Simulation summary

Mg3Ag (Pm-3m)
functional: PBEsol
density: 3.84 g/cm³
energy above competing phases: 50 meV/atom
states at Fermi level: 0.35 per eV per atom